DFT results

Compound	System	Method	Remark	Result
the reaction BCl3* → BCl2* + Cl* on Ru(0001)	-	RPBE//rev-vdW-DF2	-	ETS − EIS, with the adsorbed reactant as initial state 0.04 eV; transition-state level on the energy profile, with the gas-phase reactant as zero -0.26 eV
reaction Mo((CH3)3CN)2(N(CH3)2)* → Mo((CH3)3CN)2* + N(CH3)2* on Mo(110)	-	rev-vdW-DF2	this method missed its lab check	ETS − EIS, with the adsorbed reactant as initial state 0.45 eV
RhCl(CO)₂* dissociation to RhCl(CO)* + CO* on CO-precovered Rh(111) (7.9 CO nm⁻²)	simulation cell of 1.01 nm² in the surface plane	rev-vdW-DF2	this method missed its lab check on clean surfaces' barriers; an adsorbed state may be short-lived	ETS − EIS, with the adsorbed reactant as initial state 0.34 eV
dissociation of BOC(CF₃)(CHC(CF₃)(O))* into hfac* and B* on Ir(211)	hfac: hexafluoroacetylacetonate	optB88-vdW//rev-vdW-DF2	the same calculation in rev-vdW-DF2 missed its lab check	ETS − EIS, with the adsorbed reactant as initial state 1.16 eV